Calculated properties

| Crystal | System | Theory | Remark | Result |
|---|---|---|---|---|
| methylated a-SiO<sub>2</sub> (SiOCH model) with 2.8 Si-CH<sub>3</sub> and 1.4 OH per nm² | reaction O-H* + Ru(dmbd)(CO)3 → O-Ru(CO)3(dmbd·H)* (Ru(dmbd)(CO)3 = tricarbonyl(2,3-dimethylbutadiene)ruthenium), in-plane cell area 1.45 nm², pressure of the gas 10 Pa | transition-state theory on optB88-vdW//r2SCAN+rVV10 | r2SCAN+rVV10 missed its lab check on sticking probabilities; a lower path may exist; one patch of a glass that a learned potential made; the slab may have a lower form | Arrhenius activation energy of the surface reaction starting from the adsorbed state at 250 °C 1.11 eV; log10 of the rate constant from the adsorbed state in s⁻¹ at 250 °C 1.4; log10 of the back-reaction rate constant in s⁻¹ at 250 °C 1.8; log10 of the forward rate per site in s⁻¹ at 250 °C, ignoring the reverse reaction -5.6 |
| amorphous Al2O3 with 7.2 OH per nm² | reaction [C4H12NSi]* + Mo(PhEt)2 → [C4H12NSi]Mo(PhEt)* + PhEt (Mo(PhEt)2 = bis(ethylbenzene)molybdenum) at a full inhibitor layer of bis(dimethylamino)dimethylsilane (bound by SiMe2(NMe2)2 + H* → SiC4H12N* + C2H7N; 1.8 per nm²), 1.11 nm² cell, gas at 10 Pa | transition-state theory on optB88-vdW//r2SCAN+rVV10 | not checked against measurements; crowded by its periodic images; from a constrained structure, not a true saddle; one patch of a glass that a learned potential made; the slab has a lower form; with estimated vibrations | Arrhenius activation energy of the surface reaction starting from the adsorbed state at 250 °C 2.03 eV; log10 of the rate constant from the adsorbed state in s⁻¹ at 250 °C -7.3 |
| amorphous HfO2 with 6.7 OH per nm² | reaction [C4H10O3P]* + Ru(tmm)(CO)3 → [C4H10O3P]Ru(tmm)(CO)2* + CO (Ru(tmm)(CO)3 = tricarbonyl(trimethylenemethane)ruthenium) at a full inhibitor layer of butylphosphonic acid (bound by BuPO3H2 + OH* → PC4H10O3* + H2O; 3.3 per nm²), less one molecule per cell,, 1.19 nm² cell, gas at 10 Pa | transition-state theory on r2SCAN+rVV10 | not checked against measurements; an unconfirmed saddle; one patch of a glass that a learned potential made; with estimated vibrations | Arrhenius activation energy of the surface reaction starting from the adsorbed state at 250 °C 1.86 eV; log10 A (s⁻¹), reaction from the adsorbed state, 250 °C 13.2; log10 of the rate constant from the adsorbed state in s⁻¹ at 250 °C -4.8; log10 of the back-reaction rate constant in s⁻¹ at 250 °C 9.3; log10 of the reaction probability at 250 °C -14.9 |
| amorphous Ta2O5 with 4.7 OH per nm² | reaction O-H* + MoOCl4 → O-MoOCl3* + HCl, 1.27 nm² cell, gas at 10 Pa | transition-state theory on ωB97M-V//r2SCAN+rVV10 | r2SCAN+rVV10 missed its lab check on sticking probabilities; a lower path may exist; a proton moves first, over the path's highest saddle; includes a surface proton's move; one patch of a glass that a learned potential made; other bonds change too; the slab has a lower form | Arrhenius activation energy of the surface reaction starting from the adsorbed state at 250 °C 0.29 eV; log10 of the rate constant from the adsorbed state in s⁻¹ at 250 °C 9.7 |
| a-Si<sub>3</sub>N<sub>4</sub> surface bearing 4.3 NH<sub>2</sub> groups and 4.3 NH groups per nm² | reaction [C2H3O2]* + Mo(MeCp)(CO)2(NO) → [C2H3O2]Mo(MeCp)(CO)(NO)* + CO (Mo(MeCp)(CO)2(NO) = dicarbonyl(methylcyclopentadienyl)(nitrosyl)molybdenum) at a full inhibitor layer of acetic acid (bound by AcOH + NH2* → C2H3O2* + NH3; 4.3 per nm²), less one molecule per cell,, in-plane cell area 1.16 nm², pressure of the gas 10 Pa | transition-state theory on optB88-vdW//r2SCAN+rVV10 | not checked against measurements; its edge-sharing tetrahedra may be unusually reactive; one patch of a glass that a learned potential made; the slab has a lower form; with estimated vibrations | Arrhenius activation energy of the surface reaction starting from the adsorbed state at 250 °C 1.55 eV; log10 of the rate constant from the adsorbed state in s⁻¹ at 250 °C -1.9; log10 of the back-reaction rate constant in s⁻¹ at 250 °C 8.2; k<sub>B</sub> T² d ln k<sub>des</sub>/dT for the gaseous product at 250 °C 0.28 eV; log10 of the desorption rate constant of the gaseous product in s⁻¹ at 250 °C 11.1; log10 of the reaction probability at 250 °C -11.3 |
| Cu (111), bare | reaction RuO4 → RuO3* + O* at a full inhibitor layer of hexafluoroacetylacetone (enol) (bound by Hhfac → C5HO2F6* + ½ H2; 2.7 per nm²), less one molecule per cell,, in-plane cell area 1.48 nm², pressure of the gas 10 Pa | transition-state theory on optB88-vdW//r2SCAN+rVV10 | not checked against measurements; an unconfirmed saddle; the inhibitors move aside, over an unknown barrier; with estimated vibrations | Arrhenius activation energy of the surface reaction starting from the adsorbed state at 250 °C 0.70 eV; log10 of the rate constant from the adsorbed state in s⁻¹ at 250 °C 6.4; log10 of the back-reaction rate constant in s⁻¹ at 250 °C 11.3; log10 of the forward rate per site in s⁻¹ at 250 °C, ignoring the reverse reaction 4.3 |
| amorphous WO<sub>3</sub> with an OH density of 4.1 nm⁻², as a model of native W oxide | reaction O-H* + Hf(NMe2)4 → O-Hf(NMe2)3* + HNMe2 (Hf(NMe2)4 = tetrakis(dimethylamido)hafnium) at a full inhibitor layer of acetic acid (bound by AcOH + OH* → C2H3O2* + H2O; 3.4 per nm²), less one molecule per cell,, in-plane cell area 1.46 nm², pressure of the gas 10 Pa | transition-state theory on HSE06-D3(BJ)//r2SCAN+rVV10 | not checked against measurements; from a constrained structure, not a true saddle; its electronic state is in doubt; may be too low, as electrons probably enter the slab's coarsely sampled conduction band; one patch of a glass that a learned potential made; the constraint may raise the top; with estimated vibrations | Arrhenius activation energy of the surface reaction starting from the adsorbed state at 250 °C 1.10 eV; log10 of the rate constant from the adsorbed state in s⁻¹ at 250 °C 2.6; log10 of the back-reaction rate constant in s⁻¹ at 250 °C 2.4; log10 of the reaction probability at 250 °C -6.7 |
| bare (100) face of TiN | reaction MoO2Cl2 → MoO2Cl* + Cl* at a full inhibitor layer of bis(dimethylamino)dimethylsilane (bound by SiMe2(NMe2)2 → SiC4H12N* + C2H6N*; 1.1 per nm²), less one molecule per cell,, in-plane cell area 1.78 nm², pressure of the gas 10 Pa | transition-state theory on optB88-vdW//r2SCAN+rVV10 | not checked against measurements; its electronic state is in doubt; with estimated vibrations | Arrhenius activation energy of the surface reaction starting from the adsorbed state at 400 °C 0.86 eV; log10 of the rate constant from the adsorbed state in s⁻¹ at 400 °C 6.8; log10 of the back-reaction rate constant in s⁻¹ at 400 °C 10.4; log10 of the forward rate per site in s⁻¹ at 400 °C, ignoring the reverse reaction 4.2 |
| model ruthenium native oxide, disordered RuO<sub>2</sub> on Ru(0001), OH density 3.8 per nm² | reaction [C6H5N]H* + Hf(NMe2)4 → [C6H5N]Hf(NMe2)3* + HNMe2 (Hf(NMe2)4 = tetrakis(dimethylamido)hafnium) at a full inhibitor layer of aniline (bound by aniline + OH* → C6H6N* + H2O; 3.8 per nm²), less one molecule per cell,, in-plane cell area 1.57 nm², pressure of the gas 10 Pa | transition-state theory on rev-vdW-DF2//r2SCAN+rVV10 | not checked against measurements; its electronic state is in doubt; one patch of a glass that a learned potential made; with estimated vibrations | Arrhenius activation energy of the surface reaction starting from the adsorbed state at 250 °C 1.06 eV; log10 of the rate constant from the adsorbed state in s⁻¹ at 250 °C -0.2; log10 of the back-reaction rate constant in s⁻¹ at 250 °C 2.2; log10 of the reaction probability at 250 °C -12.6 |
| amorphous Si<sub>2</sub>N<sub>2</sub>O with surface coverages of 1.7 nm⁻² for NH<sub>2</sub>, 3.4 nm⁻² for OH and 3.4 nm⁻² for NH | reaction NH2* + BuSH → SBu* + NH3 (BuSH = butanethiol), in-plane cell area 1.18 nm², pressure of the gas 10 Pa | transition-state theory on optB88-vdW//r2SCAN+rVV10 | r2SCAN+rVV10 missed its lab check on sticking probabilities; its edge-sharing tetrahedra may be unusually reactive; one patch of a glass that a learned potential made; the slab has a lower form | Arrhenius activation energy of the surface reaction starting from the adsorbed state at 250 °C 1.20 eV; log10 of the rate constant from the adsorbed state in s⁻¹ at 250 °C -0.1; log10 of the back-reaction rate constant in s⁻¹ at 250 °C 3.6; log10 of the reaction probability at 250 °C -9.9 |
| Ru (0001), bare | reaction Hf(NO3)4 → HfN4O12* (with its ring open) at a full inhibitor layer of acetylacetone (enol) (bound by Hacac → C5H7O2* + ½ H2; 2.5 per nm²), in-plane cell area 1.57 nm², pressure of the gas 10 Pa | transition-state theory on rev-vdW-DF2//r2SCAN+rVV10 | not checked against measurements; from a constrained structure, not a true saddle; the adsorbed precursor is ionized, so this holds only at about one per cell; the inhibitors move aside, over an unknown barrier; the rate leaves out the wait in a deeper state, so may be far too fast; the top may be a constrained point on the way into the layer; with estimated vibrations | Arrhenius activation energy of the surface reaction starting from the adsorbed state at 250 °C 0.87 eV; log10 of the rate constant from the adsorbed state in s⁻¹ at 250 °C 3.6 |
| W (110), bare | reaction AlMe2(OiPr) → AlC4H10O* + CH3* (AlMe2(OiPr) = isopropoxodimethylaluminium) at a full inhibitor layer of butanethiol (bound by BuSH → C4H9* + S* + ½ H2; 2.7 per nm²), in-plane cell area 1.48 nm², pressure of the gas 10 Pa | transition-state theory on rev-vdW-DF2//r2SCAN+rVV10 | not checked against measurements; from a constrained structure, not a true saddle; the inhibitors move aside, over an unknown barrier; the top may be a constrained point on the way into the layer; with estimated vibrations | Arrhenius activation energy of the surface reaction starting from the adsorbed state at 250 °C 0.71 eV; log10 of the rate constant from the adsorbed state in s⁻¹ at 250 °C 6.6; log10 of the back-reaction rate constant in s⁻¹ at 250 °C -0.9; log10 of the forward rate per site in s⁻¹ at 250 °C, ignoring the reverse reaction -3.4 |